First-principles data

With HSE06, we obtain for D022 TiAl3 a density of electronic states g(E) within roughly 0.4 eV on either side of the Fermi level of 0.340 states/eV per atom.
Calculations on PdTeSe in P-3m1, trigonal ((4,4) superlattice) with mBEEF yield a density of electronic states g(E) within roughly 0.4 eV on either side of the Fermi level of 0.414 states/eV per atom.
With HSE06, we obtain for Sr2H2O2ClBr in P3m1 a strong-absorption onset (α = 10 μm⁻¹) of 6.919 eV, an optical reflectivity at a wavelength of 589 nm of 6.549 %, a n at 589 nm of 1.688, an imaginary part of the refractive index at 589 nm of 0.000, a n at 193 nm of 2.037 and an imaginary part of the refractive index at 193 nm of 0.050.
With SevenNet-l3i5 (machine-learned potential), we obtain for SrAuP in I-4m2, tetragonal an E_f of -0.8 eV atom⁻¹.
Calculations on K6OSeS in P3m1, trigonal ((1,1) superlattice) with mBJ yield a calculated band gap of 4.0 eV.
Calculations on MgFePd2 in Pmmm, orthorhombic with PBEsol (remark: not the ground state) yield a density of electronic states g(E) within roughly 0.4 eV on either side of the Fermi level of 0.728 states/eV per atom, an electron spin polarization in an energy window around EF of -65.94 %, a largest single-site spin moment (m_max) of 3.049 μ_B and an orbital magnetic moment of the most magnetic element of 0.064 μ_B.
With LDA, we obtain for Ca2Pt2Cd in Immm, orthorhombic a density of electronic states g(E) within roughly 0.4 eV on either side of the Fermi level of 0.396 states/eV per atom.
With PBEsol+DMFT, we obtain for V2SiGeO4 in R-3m, rhombohedral ((1,1) superlattice) a long-time d-shell moment in the paramagnet (maximum over sites) of 1.087 μ_B, a largest instantaneous d-electron local moment of 1.967 μ_B and a quasiparticle mass renormalization of 2.503.
Calculations on HfFeAg4 in F-43m, cubic with PBEsol yield a bulk modulus of 125 GPa.
With PBEsol, we obtain for LaAmI6 in P-3, trigonal ((2,2) superlattice) a largest single-site spin moment (m_max) of 6.162 μ_B.
Calculations on AgCu2I2Br2 in Cmm2, orthorhombic ((1,1) superlattice) with HSE06 (remark: doubtful: it includes the strain energy of another functional's geometry) yield an E_f of -0.4 eV atom⁻¹.
Calculations on ScAlTe3 in Imm2, orthorhombic ((1,1) superlattice) with PBEsol yield a volume of 37 Å3/atom.
With PBEsol, we obtain for TiAg3 in Pmmn, orthorhombic a density of electronic states g(E) within roughly 0.4 eV on either side of the Fermi level of 0.712 states/eV per atom.
With r2SCAN+rVV10, we obtain for MoCr5 in Cmmm, orthorhombic (remark: doubtful: it includes the strain energy of another functional's geometry) an E_f of 0.3 eV atom⁻¹.
With r2SCAN, we obtain for LuNiAl2 in Cmcm, orthorhombic an E_f of -0.7 eV atom⁻¹.
With HSE06, we obtain for CsKCAs2 in Cm (1 + 1 superlattice) (remark: doubtful) a hole conductivity effective mass (directional harmonic mean) of 1.160 m_0.